DFT results

Formula  Symmetry  Case  Theory  Remark  Result  measured
zinc-blende MgSe  F-43m  -1.2% biaxial strain in the (111) plane  MACE-MPA-0 (machine-learned potential)  -  volume per atom 27 Å3/atom  -
PdAu<sub>4</sub>Sn  C2/m  -  LDA  -  formation energy from the elements -0.1 eV per atom  -
Ti4AlC2Se  P-6m2  -  r²SCAN+SOC  -  DOS within ~0.2 eV of E<sub>F</sub> 0.245 states/eV per atom  -
Na<sub>3</sub>RbAg<sub>2</sub>Bi<sub>2</sub>  Pm  -  PBEsol  -  volume per atom 30 Å3/atom  -
BaYCuSe<sub>3</sub>  Cmcm  -3% equibiaxial strain in (001), other strain components zero  r2SCAN  -  wavenumber of the lowest-lying optical phonon at the Brillouin zone centre (negative if imaginary) 52.51 cm⁻¹; orientationally averaged electronic relative permittivity ε<sub>r</sub>,∞ 6.971; direction-averaged n(0) 2.640  -
LaTiGaGe<sub>2</sub>  I-4m2  -  PET-OMat-S (machine-learned potential)  -  bulk elastic modulus 76 GPa  -
LiLa<sub>2</sub>AuO<sub>2</sub>Se<sub>2</sub>  P-4m2  -  PBEsol  without LO-TO splitting  highest phonon wavenumber at q = 0 (without LO–TO splitting) 433 cm⁻¹  -
SrCaPCl  P3m1  -  PET-OMAD-S+D3(BJ) (machine-learned potential)  -  C<sub>11</sub> 64.69 GPa; C<sub>12</sub> 23.73 GPa; C<sub>13</sub> 27.63 GPa; C<sub>33</sub> 71.07 GPa; C<sub>44</sub> -0.47 GPa  -
Sb<sub>2</sub>Se<sub>2</sub>Te  R3m  -  rVV10  -  wavenumber of the lowest-lying optical phonon at the Brillouin zone centre (negative if imaginary) 44.09 cm⁻¹  -
NaLa2TaO6  P21/c  +1% uniaxial strain along [100]  HSE06  -  computed band gap 5.7 eV  -
GaB<sub>2</sub>NSb<sub>2</sub>  P3m1  -  HSE06  doubtful: it includes the strain energy of another functional's geometry  formation energy from the elements 0.2 eV per atom  -
chalcopyrite silver indium telluride  -  -  evGW0@r²SCAN  -  computed direct band gap 0.910 eV  smallest direct gap 1.12 eV (300 K, absorption)